First-principles data

crystal & case & theory & remark & segregation energy from a substitutional site in bulk W (negative if bound) [eV] \\
\hline
Si at the bcc W Σ9 (114)[1$\bar{1}$0] symmetric tilt GB & substituting on the most open W site, one solute atom per 0.85 nm² & r²SCAN & this method missed its lab check & 0.00 \\